Relaxed structures from a DFT study of a Ga vacancy near the interface of Al2SiO5 on GaN(0001)

They can include metastable forms and reference structures, such as a clean host or a free molecule. Learned potentials proposed many of the starting structures, and made any amorphous part.

A periodic cell (Al30Ga74H4N75O76Si15, charge +3), relaxed in r2SCAN:
274
Lattice="11.4785 0 0 -0.4415 11.47 0 0.5053 -0.5656 23.5528" pbc="T T T"
N 3.614 0.933 0.043
N 8.1 5.544 0.046
N 10.322 7.843 0.05
N 1.037 10.141 0.03
N 0.5 1.669 0.06
N 2.716 3.964 0.096
N 9.423 10.87 0.068
N 4.974 6.286 0.355
Ga 8.504 0.729 0.474
Ga 5.418 1.474 0.489
Ga 7.595 3.72 0.519
Ga 3.608 7.595 0.525
Ga 5.916 9.845 0.549
Ga 10.719 3.007 0.641
Ga 4.499 4.459 0.639
Ga 1.45 5.304 0.639
Ga 9.907 6.005 0.602
Ga 6.777 6.845 0.608
Ga 2.841 10.584 0.604
Ga 2.265 2.192 0.699
Ga 0.611 8.346 0.657
Ga 8.968 9.081 0.691
Ga -0.295 11.383 0.707
N 8.503 0.683 2.467
N 5.427 1.436 2.483
N 7.632 3.732 2.502
N 3.597 7.613 2.511
N 5.883 9.879 2.524
N 2.317 2.197 2.632
N 10.723 2.981 2.591
N 4.523 4.474 2.607
N 1.453 5.297 2.597
N 9.852 6.037 2.565
N 6.776 6.817 2.585
N 0.575 8.341 2.589
N 8.969 9.098 2.622
N 2.778 10.632 2.56
N -0.316 11.377 2.632
Ga 4.942 6.326 3.031
Ga 5.879 3.212 3.144
Ga 6.752 0.188 3.16
Ga 3.672 0.931 3.199
Ga 0.552 1.695 3.246
Ga 8.949 2.455 3.151
Ga 2.754 3.993 3.207
Ga 11.165 4.763 3.211
Ga 8.082 5.505 3.155
Ga 1.888 7.072 3.234
Ga 10.294 7.818 3.221
Ga 7.189 8.606 3.191
Ga 4.105 9.367 3.172
Ga 1.029 10.117 3.239
Ga 9.38 10.896 3.206
N 4.901 6.366 4.972
N 6.745 0.19 5.136
N 8.972 2.434 5.113
N 5.875 3.243 5.128
N 8.057 5.503 5.141
N 4.09 9.377 5.131
N 3.657 0.94 5.166
N 0.575 1.691 5.2
N 2.781 4.007 5.209
N 11.158 4.755 5.169
N 1.866 7.065 5.174
N 10.28 7.822 5.177
N 7.163 8.578 5.188
N 1.013 10.115 5.191
N 9.388 10.871 5.163
Ga 4.564 4.601 5.572
Ga 6.652 6.772 5.569
Ga 11.599 -0.1 5.815
Ga 8.515 0.671 5.787
Ga 5.411 1.466 5.767
Ga 2.343 2.208 5.805
Ga 10.721 2.964 5.784
Ga 7.664 3.687 5.752
Ga 1.441 5.289 5.789
Ga 9.827 6.037 5.76
Ga 3.641 7.592 5.794
Ga 0.568 8.342 5.84
Ga 8.946 9.087 5.778
Ga 5.833 9.879 5.772
Ga 2.773 10.624 5.832
N 5.458 4.978 7.418
N 6.328 5.864 7.407
N 8.525 0.632 7.745
N 5.385 1.527 7.724
N 10.753 2.955 7.742
N 7.747 3.586 7.715
N 1.423 5.294 7.746
N 9.789 6.035 7.712
N 3.566 7.647 7.688
N 8.935 9.064 7.744
N 5.809 9.902 7.736
N 11.592 -0.118 7.788
N 2.341 2.208 7.785
N 0.552 8.344 7.795
N 2.763 10.637 7.798
Ga 8.103 5.361 8.341
Ga 6.721 0.253 8.357
Ga 3.669 0.922 8.442
Ga 0.533 1.651 8.412
Ga 9.032 2.379 8.41
Ga 5.982 3.232 8.406
Ga 11.109 4.756 8.369
Ga 1.934 7.072 8.425
Ga 10.278 7.8 8.395
Ga 9.398 10.862 8.443
Ga 2.42 3.931 8.536
Ga 7.217 8.924 8.487
Ga 4.062 9.294 8.454
Ga 1.014 10.116 8.487
N 8.054 5.529 10.223
N 6.707 0.221 10.273
N 5.805 3.264 10.306
N 11.152 4.746 10.31
N 1.872 7.058 10.348
N 10.284 7.8 10.321
N 7.126 8.565 10.312
N 3.639 0.91 10.396
N 0.499 1.671 10.364
N 8.955 2.464 10.361
N 2.704 3.989 10.391
N 4.052 9.3 10.399
N 9.302 10.832 10.41
N 4.889 6.259 10.531
N 0.969 10.161 10.498
Ga 6.666 6.748 10.844
Ga 2.277 2.161 10.931
Ga 7.6 3.77 10.885
Ga 9.814 6.031 10.877
Ga 5.793 9.891 10.949
Ga 8.436 0.689 11.004
Ga 5.398 1.457 10.964
Ga 10.7 2.991 11.005
Ga 1.4 5.327 11.009
Ga 0.562 8.322 10.979
Ga 11.477 -0.086 11.079
Ga 4.488 4.509 11.06
Ga 8.915 9.003 11.05
Ga 2.797 10.584 11.138
Ga 3.614 7.527 11.152
H 8.984 8.671 12.529
O 6.87 6.451 12.648
O 6.023 10.386 12.631
O 7.531 3.828 12.714
O 9.766 5.65 12.702
O 5.449 1.813 12.806
O 2.211 2.053 12.77
O 0.865 8.176 12.792
O 11.056 0.35 12.91
O 8.343 1.071 12.857
O 11.093 3.141 12.888
O 4.101 4.124 12.898
O 1.145 5.457 12.877
O 3.5 7.137 12.944
O 3.295 10.453 12.894
Al 7.105 2.249 13.434
Al 0.587 1.749 13.531
Al 11.11 4.811 13.511
Al 8.166 5.433 13.517
Al 3.853 2.226 13.615
Al 2.092 6.67 13.829
Al 9.483 0.152 13.928
Si 6.415 10.072 14.133
O 8.1 10.072 14.068
Si 0.492 8.837 14.225
Al 6.308 7.044 14.258
Si 4.228 4.751 14.423
O 1.293 10.223 14.43
Si 2.837 10.796 14.389
O 10.439 8.925 14.549
O 8.086 7.026 14.615
O 5.876 8.64 14.61
O 3.452 0.894 14.673
O 5.52 5.588 14.783
O 8.727 4.459 14.865
Al 8.787 8.622 14.919
O 7.121 2.34 15.105
O 4.066 3.248 15.13
O 2.89 5.486 15.065
O 1.095 7.552 15.121
O 6.439 -0.304 15.21
O 0.739 1.681 15.196
O 11.171 5.218 15.274
O 9.703 0.704 15.512
O 3.5 10.259 15.845
Si 9.733 4.724 16.023
Al 11.524 6.738 16.473
O 8.508 9.14 16.508
Al 0.969 0.759 16.574
Si 6.638 2.416 16.584
Al 5.525 -0.336 16.665
Al 3.518 2.37 16.71
O 10.061 3.334 16.835
O 5.252 1.523 16.854
O 1.728 3.472 16.884
Al 2.708 5.012 16.906
O 9.665 6.094 16.936
O 0.673 10.514 16.877
Al 9.443 1.35 17.045
O 6.538 3.892 17.172
O 2.607 0.934 17.283
O 1.43 6.158 17.424
Al 2.569 10.605 17.376
O 3.858 6.581 17.482
O 6.729 6.822 17.543
O 11.081 8.102 17.485
O 7.737 1.648 17.591
Al 11.683 3.217 17.656
O 3.909 3.852 17.734
O 11.269 1.377 17.893
Si 8.098 9.7 17.916
O 6.501 10.193 17.884
Si 0.331 9.387 18.015
O 9.355 -0.303 18.241
Al 8.422 6.762 18.175
Si 5.297 6.897 18.233
O 1.976 9.025 18.19
O 4.123 10.787 18.208
Al 2.436 7.307 18.39
Al 5.465 4.03 18.509
O 8.361 8.424 18.914
O 11.325 4.184 19.057
O 4.871 8.201 19.101
Al 5.283 9.9 19.137
Al 10.721 0.148 19.279
O 8.79 5.345 19.273
O 5.371 5.617 19.321
O 11.218 10.189 19.252
O 9.223 2.606 19.434
Al 7.566 1.915 19.451
Si 9.802 4.161 19.628
O 6.155 2.94 19.686
O 2.228 6.941 20.018
O 7.394 0.344 20.212
O 10.693 0.938 20.912
O 5.473 10.015 20.938
Al 5.608 6.02 21.026
O 1.763 -0.353 21.296
O 1.437 2.582 21.315
O 10.213 3.89 21.255
O 2.426 4.711 21.314
O 9.475 7.241 21.281
O 6.388 7.541 21.257
O 3.001 9.117 21.337
O 7.725 2.442 21.384
O 0.314 8.638 21.433
O 8.139 9.828 21.357
Al 9.476 2.227 21.519
O 4.6 2.422 21.458
O 0.45 6.057 21.477
Si 2.425 6.341 21.493
Si 6.87 10.797 21.453
Si 6.156 2.99 21.574
Al 0.532 4.233 21.584
O 4.099 6.716 21.59
Al 8.009 8.112 21.605
Al 4.642 8.508 21.609
O 6.223 4.607 21.702
Al 0.841 1.003 21.75
Al 3.09 3.164 21.797
Si 10.954 7.315 21.849
Si 1.571 9.619 21.802
H 4.07 0.395 22.575
H 8.611 5.012 22.579
H 9.925 10.232 22.6
N 7.222 -0.351 23.236
N 9.502 1.942 23.419
N 2.341 6.532 23.379
N 6.312 2.691 23.464
N 11.729 4.18 23.517
N 7.78 8.03 23.539
N 4.678 8.781 23.505

A periodic cell (Al30Ga74H4N75O76Si15, charge +3), relaxed in r2SCAN:
274
Lattice="11.4785 0 0 -0.4415 11.47 0 0.5053 -0.5656 23.5528" pbc="T T T"
N 4.995 6.286 0.009
N 3.605 0.929 0.059
N 0.49 1.67 0.069
N 2.72 3.968 0.111
N 8.098 5.559 0.088
N 10.307 7.855 0.082
N 7.256 8.62 0.055
N 1.016 10.144 0.055
N 9.401 10.883 0.088
Ga 8.472 0.732 0.491
Ga 5.403 1.499 0.509
Ga 7.59 3.739 0.546
Ga 3.66 7.54 0.533
Ga 10.701 3.006 0.643
Ga 4.529 4.522 0.589
Ga 1.441 5.3 0.641
Ga 9.9 6.013 0.606
Ga 6.725 6.84 0.614
Ga 5.867 9.845 0.565
Ga 2.838 10.558 0.595
Ga 2.261 2.198 0.7
Ga 0.609 8.34 0.663
Ga 8.959 9.092 0.718
Ga -0.31 11.387 0.716
N 8.482 0.698 2.49
N 5.411 1.461 2.513
N 7.609 3.753 2.538
N 2.314 2.203 2.642
N 10.703 2.982 2.603
N 4.531 4.518 2.592
N 1.452 5.299 2.614
N 9.85 6.049 2.578
N 6.76 6.826 2.589
N 3.648 7.561 2.571
N 0.597 8.338 2.612
N 8.973 9.114 2.648
N 5.862 9.888 2.56
N 2.784 10.62 2.582
N -0.321 11.388 2.644
Ga 4.999 6.306 3.147
Ga 6.73 0.2 3.17
Ga 3.662 0.929 3.204
Ga 0.544 1.71 3.245
Ga 8.922 2.476 3.163
Ga 5.847 3.242 3.166
Ga 2.773 4.004 3.197
Ga 11.158 4.768 3.198
Ga 8.073 5.538 3.163
Ga 1.912 7.065 3.235
Ga 10.301 7.827 3.212
Ga 7.185 8.607 3.19
Ga 4.098 9.338 3.181
Ga 1.025 10.127 3.232
Ga 9.37 10.918 3.208
N 8.919 2.481 5.137
N 8.085 5.54 5.145
N 6.716 0.203 5.155
N 3.644 0.928 5.186
N 0.557 1.714 5.208
N 5.821 3.271 5.182
N 2.782 4.007 5.207
N 11.16 4.759 5.157
N 5.055 6.32 5.179
N 1.917 7.055 5.229
N 10.306 7.845 5.174
N 7.193 8.619 5.171
N 4.081 9.313 5.208
N 1.01 10.136 5.196
N 9.383 10.925 5.167
Ga 7.607 3.759 5.75
Ga 4.527 4.586 5.731
Ga 9.858 6.053 5.746
Ga 11.591 -0.073 5.818
Ga 8.489 0.708 5.782
Ga 5.391 1.48 5.788
Ga 2.327 2.21 5.81
Ga 10.686 2.981 5.77
Ga 1.428 5.262 5.781
Ga 6.817 6.837 5.81
Ga 3.702 7.509 5.763
Ga 0.588 8.358 5.801
Ga 8.973 9.135 5.756
Ga 5.844 9.881 5.765
Ga 2.771 10.613 5.826
N 8.473 0.718 7.742
N 10.659 2.974 7.728
N 7.548 3.828 7.713
N 1.381 5.251 7.737
N 9.831 6.071 7.697
N 8.954 9.128 7.717
N 5.825 9.832 7.729
N 11.575 -0.093 7.796
N 5.354 1.548 7.754
N 2.313 2.208 7.802
N 0.61 8.369 7.767
N 2.786 10.56 7.81
N 4.423 4.89 7.928
N 3.804 7.2 7.931
Ga 7.988 5.682 8.184
Ga 7.189 8.516 8.233
Ga 6.704 0.22 8.333
Ga 11.078 4.745 8.349
Ga 10.279 7.855 8.322
Ga 3.641 0.911 8.44
Ga 0.486 1.699 8.399
Ga 8.895 2.512 8.373
Ga 5.828 3.323 8.42
Ga 1.75 6.989 8.419
Ga 9.338 10.9 8.416
Ga 2.6 3.986 8.465
Ga 4.123 9.308 8.475
Ga 0.996 10.153 8.486
N 4.375 6.117 8.588
N 4.663 6.203 9.887
N 8.006 5.571 10.13
N 6.67 0.234 10.249
N 7.077 8.573 10.176
N 8.891 2.51 10.331
N 5.765 3.292 10.335
N 11.109 4.75 10.282
N 1.799 7.027 10.31
N 10.265 7.844 10.257
N 3.609 0.91 10.409
N 0.451 1.698 10.355
N 2.649 4.006 10.399
N 4.037 9.289 10.39
N 9.268 10.867 10.398
N 0.952 10.184 10.492
Ga 7.565 3.822 10.847
Ga 9.799 6.063 10.78
Ga 6.811 6.849 10.828
Ga 2.226 2.173 10.917
Ga 0.514 8.349 10.94
Ga 5.819 9.896 10.877
Ga 8.399 0.723 10.972
Ga 5.377 1.458 10.964
Ga 10.647 3.012 11.003
Ga 3.496 7.572 11.048
Ga 8.87 9.039 10.958
Ga 11.447 -0.054 11.066
Ga 4.405 4.434 11.061
Ga 1.321 5.288 11.052
Ga 2.772 10.595 11.163
H 8.798 8.564 12.406
O 6.643 6.373 12.541
O 9.703 5.727 12.585
O 6.076 10.346 12.564
O 7.518 3.846 12.694
O 3.549 6.857 12.706
O 1.007 8.181 12.7
O 8.326 1.083 12.833
O 5.445 1.804 12.808
O 2.191 2.083 12.76
O 11.058 0.369 12.903
O 11.046 3.161 12.877
O 4.13 4.12 12.903
O 1.029 5.439 12.915
O 3.321 10.314 12.891
Al 7.099 2.256 13.433
Al 0.564 1.793 13.541
Al 8.151 5.419 13.456
Al 3.833 2.195 13.614
Al 10.906 4.823 13.592
Al 2.156 6.564 13.756
Al 9.479 0.16 13.889
O 8.153 10.039 14.002
Si 0.57 8.797 14.136
Si 6.459 10.059 14.074
Al 6.262 7.028 14.199
O 10.501 8.704 14.406
O 1.285 10.215 14.392
Si 2.856 10.737 14.377
Si 4.282 4.706 14.45
O 8.038 6.981 14.478
O 5.875 8.635 14.544
O 3.446 0.832 14.597
O 9.148 4.467 14.623
O 5.591 5.534 14.78
Al 8.835 8.551 14.839
O 1.3 7.58 15.025
O 6.481 -0.289 15.125
O 7.175 2.492 15.092
O 4.082 3.207 15.13
O 2.979 5.5 15.079
O 0.777 1.752 15.207
O 11.251 5.368 15.373
O 9.719 0.734 15.456
O 3.54 10.237 15.83
Si 9.791 4.794 16.057
Al 0.301 6.815 16.363
O 8.595 9.166 16.396
Al 5.633 -0.381 16.641
Al 1.07 0.832 16.581
Si 6.706 2.452 16.59
O 5.335 1.526 16.812
Al 3.645 2.409 16.795
O 10.119 3.389 16.839
O 9.406 6.083 16.913
O 0.763 10.579 16.858
Al 9.505 1.309 17.021
O 1.802 3.524 17.009
Al 2.82 5.053 17.022
O 6.649 3.906 17.236
O 2.706 0.975 17.286
O 11.164 8.135 17.304
O 1.523 6.209 17.448
Al 2.661 10.63 17.388
O 7.796 1.602 17.53
Al 11.716 3.252 17.708
O 3.907 6.61 17.711
O 6.668 6.793 17.743
O 6.529 10.122 17.736
O 4.059 3.898 17.751
Si 8.139 9.669 17.814
O 11.303 1.385 17.882
Si 0.381 9.405 17.936
O 9.382 -0.311 18.196
O 2.017 9.053 18.181
O 4.22 10.809 18.196
Al 8.37 6.708 18.257
Al 2.458 7.352 18.493
Al 5.606 4.105 18.615
Si 5.31 6.911 18.563
O 8.423 8.434 18.83
O 11.307 4.123 19.156
Al 5.45 10.08 19.22
O 11.224 10.143 19.187
Al 10.75 0.112 19.26
O 8.808 5.319 19.335
O 4.936 8.317 19.313
Al 7.546 1.725 19.393
O 9.162 2.548 19.481
O 5.385 5.593 19.586
O 6.209 2.818 19.651
Si 9.76 4.102 19.685
O 7.111 0.067 19.944
O 2.091 6.969 20.083
O 10.69 0.885 20.903
O 5.368 10.037 21.093
O 1.751 -0.371 21.298
O 1.429 2.571 21.322
O 10.145 3.81 21.309
O 2.353 4.725 21.334
O 9.409 7.307 21.321
O 7.66 1.941 21.365
O 4.624 2.581 21.442
O 6.375 7.498 21.355
O 2.951 9.056 21.381
O 8.064 9.874 21.358
Al 9.444 2.137 21.526
Si 6.248 2.92 21.525
O 6.701 4.465 21.526
Al 5.689 5.874 21.516
O 0.312 6.026 21.498
Si 2.438 6.352 21.522
O 4.071 6.684 21.544
Al 4.628 8.443 21.523
O 0.253 8.652 21.468
Si 6.773 10.817 21.479
Al 0.48 4.231 21.584
Al 7.951 8.152 21.691
Al 0.841 0.992 21.756
Al 3.068 3.197 21.806
Si 1.538 9.598 21.822
Si 10.896 7.32 21.869
H 4.064 0.369 22.59
H 8.569 5.002 22.619
H 9.911 10.24 22.621
N 7.192 -0.339 23.271
N 9.481 1.939 23.437
N 6.332 2.693 23.449
N 2.337 6.523 23.403
N 11.716 4.173 23.536
N 4.65 8.743 23.515

A periodic cell (Al30Ga74H4N75O76Si15, charge +3), relaxed in r2SCAN:
274
Lattice="11.4785 0 0 -0.4415 11.47 0 0.5053 -0.5656 23.5528" pbc="T T T"
N 3.608 0.926 0.052
N 0.492 1.668 0.103
N 2.716 3.963 0.097
N 8.104 5.543 0.082
N 10.3 7.84 0.076
N 7.258 8.613 0.061
N 1.005 10.13 0.073
N 9.401 10.871 0.106
Ga 8.475 0.706 0.542
Ga 5.405 1.496 0.502
Ga 3.643 7.533 0.535
Ga 7.592 3.741 0.59
Ga 4.533 4.504 0.561
Ga 1.433 5.296 0.632
Ga 9.896 6.008 0.627
Ga 6.728 6.827 0.617
Ga 5.865 9.829 0.585
Ga 2.828 10.556 0.614
Ga 2.271 2.196 0.712
Ga 10.729 3.006 0.709
Ga 0.598 8.326 0.675
Ga 8.961 9.076 0.742
Ga -0.311 11.379 0.749
N 8.49 0.683 2.523
N 5.418 1.447 2.496
N 4.532 4.482 2.54
N 3.625 7.566 2.531
N 2.317 2.192 2.645
N 10.716 2.982 2.649
N 7.618 3.742 2.554
N 1.443 5.292 2.597
N 9.848 6.038 2.595
N 6.758 6.813 2.578
N 0.58 8.329 2.618
N 5.867 9.881 2.557
N 2.776 10.618 2.585
N 8.971 9.097 2.668
N -0.326 11.378 2.675
Ga 4.968 6.286 3.089
Ga 6.731 0.189 3.19
Ga 3.668 0.922 3.214
Ga 8.931 2.465 3.201
Ga 5.849 3.227 3.173
Ga 2.772 4 3.195
Ga 11.164 4.774 3.245
Ga 8.068 5.53 3.192
Ga 1.904 7.059 3.239
Ga 7.179 8.593 3.211
Ga 4.098 9.336 3.181
Ga 0.556 1.697 3.28
Ga 10.297 7.814 3.256
Ga 1.023 10.109 3.259
Ga 9.371 10.893 3.255
N 4.97 6.292 5.028
N 6.734 0.191 5.166
N 3.655 0.923 5.193
N 0.565 1.697 5.237
N 8.941 2.464 5.171
N 5.846 3.241 5.155
N 2.771 4.001 5.182
N 11.16 4.771 5.205
N 8.058 5.532 5.171
N 1.907 7.06 5.206
N 10.298 7.827 5.222
N 7.174 8.589 5.187
N 4.098 9.336 5.17
N 1.01 10.111 5.222
N 9.38 10.885 5.215
Ga 4.542 4.567 5.713
Ga 6.68 6.791 5.705
Ga 3.706 7.528 5.74
Ga 11.596 -0.094 5.845
Ga 8.497 0.688 5.82
Ga 5.41 1.465 5.8
Ga 2.343 2.217 5.819
Ga 10.71 2.982 5.802
Ga 7.616 3.74 5.773
Ga 1.452 5.279 5.811
Ga 9.823 6.042 5.803
Ga 8.944 9.089 5.815
Ga 5.851 9.875 5.792
Ga 2.781 10.601 5.832
Ga 0.595 8.328 5.854
N 7.609 3.741 7.75
N 4.605 4.857 7.701
N 6.401 6.715 7.689
N 3.927 7.318 7.723
N 11.589 -0.103 7.822
N 8.5 0.686 7.791
N 5.392 1.53 7.774
N 2.37 2.252 7.807
N 10.716 2.99 7.766
N 1.443 5.292 7.782
N 9.767 6.045 7.769
N 0.66 8.302 7.838
N 8.912 9.044 7.791
N 5.845 9.893 7.765
N 2.8 10.544 7.821
N 4.982 6.3 8.197
Ga 7.96 5.543 8.323
Ga 6.719 0.218 8.394
Ga 3.659 0.906 8.407
Ga 0.552 1.711 8.398
Ga 8.959 2.477 8.379
Ga 5.819 3.354 8.358
Ga 2.806 4.088 8.401
Ga 11.143 4.776 8.381
Ga 2.026 7.01 8.447
Ga 10.306 7.809 8.393
Ga 7.096 8.554 8.373
Ga 4.153 9.243 8.438
Ga 9.354 10.853 8.441
Ga 1.007 10.116 8.483
N 5.785 3.295 10.312
N 11.187 4.789 10.349
N 8.026 5.559 10.272
N 10.32 7.812 10.347
N 7.123 8.556 10.313
N 6.703 0.212 10.37
N 3.621 0.905 10.385
N 0.505 1.709 10.366
N 8.962 2.507 10.354
N 2.775 4.034 10.364
N 2.017 7.066 10.418
N 4.104 9.273 10.387
N 9.308 10.864 10.432
N 0.949 10.158 10.497
Ga 7.587 3.766 10.807
Ga 5.364 1.477 10.927
Ga 2.284 2.218 10.879
Ga 9.821 6.044 10.876
Ga 8.461 0.735 10.981
Ga 10.719 3.028 11.001
Ga 1.466 5.309 11.001
O 4.973 6.27 10.992
Ga 6.769 6.813 10.98
Ga 0.606 8.312 10.975
Ga 8.916 9.031 11.019
Ga 5.847 9.879 10.97
Ga 11.482 -0.039 11.082
Ga 4.488 4.467 11.13
Ga 2.777 10.578 11.063
Ga 3.673 7.625 11.295
H 8.885 8.69 12.51
O 2.186 2.122 12.739
O 7.444 3.798 12.674
O 9.719 5.627 12.728
O 8.247 1.127 12.842
O 5.364 1.75 12.812
O 6.992 6.587 12.842
O 0.93 8.027 12.789
O 5.831 9.787 12.792
O 3.097 10.161 12.799
O 11.006 0.51 12.918
O 11.098 3.236 12.906
O 4.092 4.138 12.936
O 1.304 5.479 12.916
O 3.851 7.283 13.242
Al 6.984 2.241 13.411
Al 8.072 5.277 13.405
Al 11.194 4.918 13.479
Al 0.598 1.849 13.553
Al 3.764 2.076 13.649
Al 2.217 6.708 13.937
Al 5.666 7.11 13.948
Al 9.477 0.414 13.955
O 8.169 10.305 14.028
Si 0.355 8.689 14.169
Si 6.528 9.987 14.199
O 0.948 10.185 14.218
Si 2.593 10.572 14.27
O 10.278 8.44 14.44
O 3.288 0.663 14.515
Si 4.213 4.649 14.481
O 6.772 8.396 14.734
O 5.489 5.569 14.761
Al 8.691 8.868 14.95
O 8.452 4.987 15.044
O 7.094 2.484 15.069
O 4.013 3.136 15.127
O 2.947 5.484 15.147
O 1.117 7.562 15.141
O 0.748 1.816 15.237
O 11.111 5.303 15.23
O 5.931 10.969 15.287
O 9.618 0.903 15.567
O 3.185 9.858 15.594
Si 9.683 4.899 16.022
Al 1.082 0.786 16.543
Al 0.08 6.815 16.544
O 8.8 9.399 16.527
Si 6.639 2.533 16.568
O 10.05 3.446 16.69
O 0.691 10.545 16.748
O 5.276 1.641 16.816
Al 3.565 2.45 16.84
Al 6.16 -0.056 16.955
O 1.889 3.516 16.971
Al 2.837 5.102 17.047
O 9.731 6.224 17
O 2.739 0.906 17.21
Al 9.463 1.489 17.169
Al 2.827 10.575 17.169
O 6.746 3.932 17.287
O 1.493 6.209 17.433
O 7.565 1.384 17.451
Al 0.25 3.263 17.486
O 11.242 8.184 17.565
O 4.1 3.94 17.746
O 3.917 6.631 17.686
O 11.362 1.449 17.83
O 6.765 6.838 17.794
O 6.711 10.134 17.931
Si 0.483 9.516 17.982
Si 8.319 9.743 17.993
O 4.387 10.807 18.023
O 2.124 9.15 18.171
Al 8.476 6.738 18.332
O 9.425 -0.199 18.373
Si 5.343 6.915 18.535
Al 2.434 7.397 18.453
Al 5.634 4.117 18.634
O 11.315 4.119 18.937
O 8.59 8.436 18.895
O 9.182 2.497 19.012
Al 5.434 10.02 19.232
O 11.391 10.343 19.213
Al 10.868 0.27 19.273
O 8.828 5.242 19.252
O 4.933 8.309 19.268
Al 7.58 1.727 19.423
Si 9.804 4.01 19.502
O 6.246 2.825 19.646
O 5.402 5.61 19.566
O 2.085 6.976 20.046
O 7.053 0.147 20.052
O 10.727 0.95 20.942
O 10.194 3.691 21.12
O 5.345 10.012 21.082
O 7.83 2.113 21.269
O 1.462 2.57 21.322
O 2.341 4.736 21.312
O 9.386 7.277 21.32
O 8.037 9.851 21.332
O 1.784 -0.368 21.36
O 4.667 2.684 21.42
O 6.36 7.517 21.355
O 2.929 9.021 21.397
Si 6.307 2.979 21.508
O 6.746 4.522 21.503
Al 5.687 5.891 21.523
O 0.273 6.005 21.461
Si 2.435 6.366 21.491
O 4.068 6.682 21.521
O 0.232 8.648 21.466
Si 6.751 10.787 21.5
Al 0.491 4.223 21.582
Al 4.61 8.438 21.573
Al 9.531 2.124 21.697
Al 7.945 8.139 21.714
Al 0.886 1.001 21.801
Al 3.088 3.224 21.797
Si 1.524 9.584 21.846
Si 10.879 7.304 21.863
H 4.05 0.352 22.584
H 8.559 4.988 22.613
H 9.916 10.23 22.639
N 7.198 -0.34 23.267
N 6.368 2.682 23.399
N 2.322 6.52 23.378
N 9.497 1.928 23.532
N 11.696 4.158 23.517
N 5.496 5.717 23.546
N 4.646 8.744 23.521
